DFT-PBEsol predicts that Ni1 O6 Sr1 Te1 (#149) (+3.6% biaxial strain in the (0001) plane) has a strain energy per atom of 26.62 meV/atom and an average of the two in-plane principal stresses (tension taken as positive) of 8.748 GPa.
PET-MAD-S 1.6 (machine-learned potential) gives C4 Hf1 Si1 Ti6 (#187) a second-order elastic constant C44 of 82.28 GPa, a Hill-averaged Poisson ratio of 0.250, a polycrystalline longitudinal elastic wave velocity vl of 6.981 km/s, a shear sound speed (polycrystalline) of 4.033 km/s and a ΘD (elastic) of 567.5 K.